DFT results

Task: estimate the r2SCAN+rVV10 result for the (001) surface of Rb3Cu2Cl7 [Ccce] (ending in 2 Cl over Rb3Cu2Cl3).
Answer: displacement of surface chlorine atoms away from the middle of the slab -0.03 Å

Q: What does DFT-r2SCAN give for the (011) surface plane of GaP3O9 [P21/c] (outermost layer a half-occupied layer of Ga2O6, subsurface P)?
A: The displacement of surface gallium atoms away from the middle of the slab is -0.58 Å.

Task: estimate the DFT-r2SCAN result for the (001) surface plane of Ga2NiSc [Cmcm] (outermost layer Ga, subsurface ScNi).
Answer: displacement of surface gallium atoms away from the middle of the slab -0.09 Å

Task: estimate the r2SCAN+rVV10 result for the (11-1) surface plane of C4H8CuN4O8 [C2/c] (outermost layer O (out of HO3), subsurface N, H, O, HO2 (out of HO3) and H).
Answer: displacement of surface oxygen atoms away from the middle of the slab -1.19 Å

Q: What does DFT-r2SCAN give for the (010) surface plane of IrSr2Si3 [Fmmm] (outermost layer a half-occupied layer of Sr, subsurface IrSi3)?
A: The displacement of surface strontium atoms away from the middle of the slab is -0.33 Å.

Task: estimate the DFT-r2SCAN result for the (10-10) surface plane of IrRu3Y2 [P63/mmc] (outermost layer Y2Ru, subsurface 2 Ru).
Answer: displacement of surface yttrium atoms away from the middle of the slab 0.09 Å and displacement of surface ruthenium atoms away from the middle of the slab -0.09 Å

Q: What does DFT-r2SCAN give for the (011) surface plane of YSO5H [P21/c] (outermost layer O (out of SO), subsurface O (out of YO), a half-occupied layer of H, Y (out of YO), 2 O, S (out of SO) and 2 O)?
A: The displacement of surface oxygen atoms away from the middle of the slab is 0.36 Å.

Q: What does DFT-r2SCAN give for the (100) surface plane of ZrSc2O [Cmmm] (outermost layer ZrSc2O, subsurface ZrSc2O)?
A: The displacement of surface scandium atoms away from the middle of the slab is 0.00 Å, the displacement of surface oxygen atoms away from the middle of the slab is 0.13 Å and the displacement of surface zirconium atoms away from the middle of the slab is -0.14 Å.

Task: estimate the DFT-r2SCAN result for the (001) surface plane of trirutile Ta2ZnO6 (outermost layer a half-occupied layer of ZnO2, subsurface Ta).
Answer: displacement of surface zinc atoms away from the middle of the slab 0.05 Å and displacement of surface oxygen atoms away from the middle of the slab 0.07 Å

Task: estimate the DFT-r2SCAN result for the (100) surface of NbPtB [Cmcm] (ending in NbPtB over NbPtB).
Answer: displacement of surface niobium atoms away from the middle of the slab -0.19 Å, displacement of surface platinum atoms away from the middle of the slab 0.01 Å and displacement of surface boron atoms away from the middle of the slab -0.16 Å

Q: What does DFT-r2SCAN give for the (001) surface of LaSn [Cmcm] (ending in LaSn over LaSn)?
A: The displacement of surface lanthanum atoms away from the middle of the slab is 0.00 Å and the displacement of surface tin atoms away from the middle of the slab is 0.10 Å.

Q: What does r2SCAN+rVV10 give for the (101) surface of Ba2Bi3 [Immm] (ending in half a plane of Bi over Ba)?
A: The displacement of surface bismuth atoms away from the middle of the slab is -0.22 Å.

Q: What does r2SCAN+rVV10 give for the (101) surface plane of BiLa2 [I4/mmm] (outermost layer a half-occupied layer of La, subsurface La and Bi)?
A: The displacement of surface lanthanum atoms away from the middle of the slab is 0.06 Å.

Task: estimate the DFT-r2SCAN result for the (011) surface plane of SnGaPt2 [P21/m] (outermost layer Sn, subsurface Pt).
Answer: displacement of surface tin atoms away from the middle of the slab 0.02 Å

Q: What does DFT-r2SCAN give for the (001) surface plane of LuLaO3 [Pnma] (outermost layer 2 O, subsurface O)?
A: The displacement of surface oxygen atoms away from the middle of the slab is -0.35 Å.

Q: What does DFT-r2SCAN give for the (101) surface plane of orthorhombic Zr3N4 (outermost layer ZrN, subsurface N)?
A: The displacement of surface nitrogen atoms away from the middle of the slab is -0.07 Å and the displacement of surface zirconium atoms away from the middle of the slab is -0.36 Å.

Q: What does r2SCAN+U give for the (10-1) surface of BaV4O9 [P2/c] (ending in O over O)?
A: The displacement of surface oxygen atoms away from the middle of the slab is -0.05 Å.

Q: What does DFT-r2SCAN give for the (001) surface plane of Ca2NaIO6 [P21/c] (outermost layer Ca, subsurface O)?
A: The displacement of surface calcium atoms away from the middle of the slab is -0.35 Å.

Q: What does DFT-r2SCAN give for the (110) surface of Heusler Co2NbAl [Fm-3m] (ending in Co2NbAl over Co2NbAl)?
A: The displacement of surface cobalt atoms away from the middle of the slab is -0.14 Å, the displacement of surface niobium atoms away from the middle of the slab is 0.01 Å and the displacement of surface aluminum atoms away from the middle of the slab is 0.03 Å.

Q: What does DFT-r2SCAN give for the (010) surface plane of TeO3 [Pnna] (outermost layer a half-occupied layer of O, subsurface O and Te)?
A: The displacement of surface oxygen atoms away from the middle of the slab is 0.04 Å.

Task: estimate the DFT-r2SCAN result for the (001) surface of Ca2Cu2Al3 [C2/m] (ending in half a plane of Al over Cu).
Answer: displacement of surface aluminum atoms away from the middle of the slab -0.16 Å

Task: estimate the DFT-r2SCAN result for the (0001) surface plane of AlB2-type GdB2 (outermost layer a half-occupied layer of Gd, subsurface 2 B).
Answer: displacement of surface gadolinium atoms away from the middle of the slab -0.22 Å

Q: What does DFT-r2SCAN give for the (10-1) surface of CsSi(P2O7)F [P21] (ending in F over Si, O and CsO2)?
A: The displacement of surface fluorine atoms away from the middle of the slab is 0.14 Å.

Q: What does r2SCAN+rVV10 give for the (11-20) surface of Te2Se [R3m] (ending in half a plane of Te2Se over Te2Se)?
A: The displacement of surface selenium atoms away from the middle of the slab is -0.13 Å.